{"compound": "a (001) superlattice of perovskite BaTiO3 and BaZrO3", "system": "1 and 1 cation planes in turn, stress-free", "method": "r2SCAN+rVV10", "remark": "not checked against measurements", "relative energy ΔE referenced to 0.5 perovskite BaTiO3 and 0.5 perovskite BaZrO3 [meV per formula unit]": 26.6}